Computed values

When TiVTe₄ (space group #10) is calculated with vdW-DF-cx, the electronic density of states near the Fermi level (within about 0.2 eV) is 0.628 states/eV per atom, the electron spin polarization in an energy window around E_F is 55.95 % and the maximum site-projected spin moment is 1.392 Bohr magnetons.

When ReMoS₄ (space group #187) is calculated with rev-vdW-DF2, the electronic density of states near the Fermi level (within about 0.2 eV) is 0.550 states/eV per atom.

We ran WC on FeNi₃ (space group #59) and found that its electronic density of states near the Fermi level (within about 0.2 eV) is 0.887 states/eV per atom, its electron spin polarization in an energy window around E_F is -62.99 % and its maximum site-projected spin moment is 2.871 Bohr magnetons. In the lab, FeNi3 (Pm-3m) shows an ordered moment of 3 μB (for Fe, ordered alloy, approximate value, neutron scattering).

When SrSiP2 (space group P3m1) is calculated with rVV10 (remark: doubtful), the electronic density of states near the Fermi level (within about 0.2 eV) is 0.258 states/eV per atom.

We ran PBEsol on HfTiCN (space group #160) (+3.6% uniaxial strain along [1-100], other dimensions held) and found that its electronic density of states near the Fermi level (within about 0.2 eV) is 0.319 states/eV per atom and its average Fermi velocity is 6.206 10⁵ m/s.

When ordered Sn₀.₅Ge₀.₅ (space group #164) is calculated with r²SCAN, the electronic density of states near the Fermi level (within about 0.2 eV) is 0.025 states/eV per atom.

We ran r²SCAN on Mo₂NbTi (space group #44) (+1.6% uniaxial strain along [100], other dimensions held) and found that its electronic density of states near the Fermi level (within about 0.2 eV) is 0.848 states/eV per atom, its average Fermi velocity is 4.170 10⁵ m/s, its total energy per atom referenced to zero strain is 3.630 meV atom⁻¹ and its σ (uniaxial, tension positive) is 4.950 GPa.

We ran PBEsol on WHfEuAgO₆ (space group #216) (on the lattice of NaEuHfWO6) (remark: doubtful) and found that its electronic density of states near the Fermi level (within about 0.2 eV) is 0.358 states/eV per atom and its electron spin polarization in an energy window around E_F is 29.55 %.

We ran r²SCAN on body-centered cubic elemental tantalum and found that its electronic density of states near the Fermi level (within about 0.2 eV) is 1.267 states/eV per atom, its average Fermi velocity is 6.118 10⁵ m/s, its G_H is 63.69 GPa, its polycrystalline Young's modulus (Hill) is 172.8 GPa, its C11 is 268.7 GPa and its C12 is 166.2 GPa. As measured, it has a shear modulus of 69 GPa (0 K), a Young's modulus of 186 GPa (wire), a C11 of 266 GPa (bcc) and a C12 of 154.46 GPa (cubic, single crystal, 298 K).

When CrHf₂N₃ (space group #187) (at 4 GPa) is calculated with LDA, the electronic density of states near the Fermi level (within about 0.2 eV) is 0.458 states/eV per atom.

We ran PBE on NbZrO₄ (space group #166) (-2.25% uniaxial strain along [11-20]) and found that its electronic density of states near the Fermi level (within about 0.2 eV) is 0.909 states/eV per atom, its total energy per atom referenced to zero strain is 2.774 meV atom⁻¹ and its σ (uniaxial, tension positive) is -3.472 GPa.

When NiAs-type platinum monobismuthide (space group #194) is calculated with PBE, the electronic density of states near the Fermi level (within about 0.2 eV) is 0.455 states/eV per atom and the average Fermi velocity is 9.007 10⁵ m/s.